{"formula": "BeZnTe₂", "sg": "P4̄m2, No. 115", "case": "[110] axis strained uniaxially by +0.8%", "xc": "HSE12s", "calculated lowest direct band-gap energy E_dir [eV]": 2.770}
{"formula": "BeAgAuGeS4", "sg": "I-4", "xc": "r²SCAN", "orientationally averaged effective hole mass (harmonic average) [m0]": 0.369}
{"formula": "barium hexafluorotitanate (BaTiF₆)", "sg": "Fm3̄m, No. 225", "xc": "HSE", "remark": "without LO-TO splitting", "maximum zone-center phonon frequency (no LO-TO splitting) [cm⁻¹]": 637}
{"formula": "Sc₂C₃N₆", "sg": "C2/m, No. 12", "xc": "GGA-PBEsol", "ε(0)": 15.0}
{"formula": "TaMoRu₂Au₂", "sg": "Amm2, No. 38", "xc": "r²SCAN", "cell volume per atom [Å³/atom]": 16.0}
{"formula": "hexagonal Gd2O3", "sg": "P-3m1", "case": "+1.12% shear strain between [1-100] and [0001]", "xc": "HSE", "remark": "doubtful: the k-points may have missed a band edge, or a crossing of bands", "calculated bandgap [eV]": 5.51, "measured": "unstrained Gd2O3 (Ia-3): band gap 5.5 eV"}
{"formula": "θ-manganese mononitride", "sg": "I4/mmm, No. 139", "case": "ε_biax = +0.8% in the (001) plane", "xc": "DFT-LDA", "net spin moment [Bohr magnetons per atom]": 0.00}
{"formula": "CaNi₄GeP₂", "sg": "P4/mmm, No. 123", "xc": "r2SCAN+rVV10", "cell volume per atom [Å³/atom]": 13.6}
{"formula": "silver indium telluride (AgInTe₂)", "sg": "R3m, No. 160", "xc": "revTPSS", "density of states within about 0.2 eV of the Fermi energy [states/eV per atom]": 0.160, "avg. Fermi velocity vF [10⁵ m/s]": 3.332}
{"formula": "FeSi-type ruthenium monosilicide", "case": "[001] axis strained uniaxially by -1.5%", "xc": "CHGNet 0.3.0 (machine-learned potential)", "remark": "without LO-TO splitting", "maximum zone-center phonon frequency (no LO-TO splitting) [cm⁻¹]": 209}
{"formula": "Au₄CuSi", "sg": "P4/mmm, No. 123", "xc": "HISS", "calculated bandgap [eV]": 0.00}
{"formula": "W₃VCN", "sg": "Imm2, No. 44", "case": "ε_biax = -3% in the (010) plane", "xc": "r²SCAN", "remark": "without LO-TO splitting", "maximum zone-center phonon frequency (no LO-TO splitting) [cm⁻¹]": 823}
{"formula": "ZrIrCoAl", "sg": "F4̄3m, No. 216", "xc": "PET-OMat-S (machine-learned potential)", "cell volume per atom [Å³/atom]": 15.2}
{"formula": "CuAl2-type iron digermanide", "case": "ε_biax = +1.6% in the (110) plane", "xc": "GGA-PBEsol", "density of states within about 0.2 eV of the Fermi energy [states/eV per atom]": 0.522, "spin polarization near EF [%]": -23.44, "largest local spin magnetic moment μ_spin [μB]": 1.219, "strain energy Es [meV/atom]": 6.879, "mean in-plane normal stress in the tension-positive convention [GPa]": 4.782, "measured": "unstrained FeGe2 (I4/mcm): ordered moment 1 μB (for Fe, 4.2 K, approximate)"}
{"formula": "HfPd2O6", "sg": "P-31m", "xc": "r²SCAN", "remark": "without LO-TO splitting", "maximum zone-center phonon frequency (no LO-TO splitting) [cm⁻¹]": 736}
{"formula": "beta-Ga2O3", "sg": "C2/m", "case": "-1% biaxial strain in the (001) plane", "xc": "r²SCAN", "strain energy Es [meV/atom]": 2.332, "mean in-plane normal stress in the tension-positive convention [GPa]": -3.546}